Crystal & Symmetry & System & Method & Remark & Result \\
\hline
trigonal In2AlP2Bi & P-3m1 & - & PET-MAD-S 1.6 (machine-learned potential) & - & average volume per atom 22.3 Å³ per atom \\
rhombohedral Zr2InC & R3m & - & r2SCAN & - & lowest q = 0 optical phonon frequency ν_opt (minus sign if imaginary) 81.28 1/cm \\
monoclinic Y2H2SeS3 & Pm & -1.5% uniaxial strain along [010] & rVV10 & - & calculated energy gap 1.79 eV \\
W3V & Cmmm & - & HSE06 & without LO-TO splitting & highest Γ-point phonon frequency 274 1/cm \\
TiMo3 & Fm-3m & - & r²SCAN+SOC & - & density of states within about 0.2 eV of the Fermi energy 0.777 states/eV per atom; average band velocity magnitude at EF 5.679 10⁵ m/s \\
tetragonal WPd2Ag & P4/mmm & - & HSE06 & - & average volume per atom 15.5 Å³ per atom \\
hexagonal Mo2GeN & P63/mmc & - & LDA & - & density of states within about 0.2 eV of the Fermi energy 1.067 states/eV per atom \\
trigonal ZnHfN2 & P3m1 & - & B1WC & - & calculated energy gap 3.40 eV \\
monoclinic LuScCCl2 & P2/m & - & SevenNet-l3i5+D3(BJ) (machine-learned potential) & - & E_form -1.69 eV/atom \\
tetragonal MgCuPd2 & P4/mmm & - & r2SCAN & - & E_form -0.47 eV/atom \\
monoclinic ordered Sn0.4Si0.1Ge0.5 & Cm & - & BEEF-vdW & - & calculated energy gap 0.00 eV \\
Ta4GeSi & I422 & - & HSE12 & - & calculated energy gap 0.00 eV \\
monoclinic MgCdHgTe3 & Cm & - & r2SCAN & - & average volume per atom 34.8 Å³ per atom \\
HfTiC2 & Pmmn & - & HSE06 & - & average volume per atom 11.3 Å³ per atom \\
rhombohedral In3Al2P2Sb3 & R3m & -3% biaxial strain in the (0001) plane & r2SCAN & - & lowest q = 0 optical phonon frequency ν_opt (minus sign if imaginary) 29.66 1/cm \\
monoclinic ordered KI1.5Br0.5 & C2/m & - & r2SCAN & - & highest Γ-point phonon frequency of the simulation cell 164.2 1/cm \\
cubic La3Sn & Pm-3m & - & HSE06 & doubtful & average band velocity magnitude at EF 3.777 10⁵ m/s \\
monoclinic Y4Cu3AgSn2 & Cm & - & r2SCAN & - & average volume per atom 21.9 Å³ per atom \\
tetragonal BaMgO2 & P4/nmm & - & rigid-ion Morse (force field) & - & average volume per atom 15.2 Å³ per atom \\
tetragonal SrCaZr2N4 & P4mm & on the lattice of SrCaTi2N4 & r2SCAN & - & lowest q = 0 optical phonon frequency ν_opt (minus sign if imaginary) 27.64 1/cm \\
ZnIn2 & I4/mcm & - & HSE06 & - & density of states within about 0.2 eV of the Fermi energy 0.369 states/eV per atom \\
tetragonal VAgSi2 & P4/mmm & - & PET-OMAD-S (machine-learned potential) & - & average volume per atom 14.2 Å³ per atom \\
tetragonal ordered Mg0.5Cd0.5Te & P-4m2 & - & evGW0@r²SCAN & - & calculated energy gap 2.80 eV \\
rhombohedral ordered GeS0.8Se0.2 & R-3m & - & LDA & - & E_form -0.31 eV/atom \\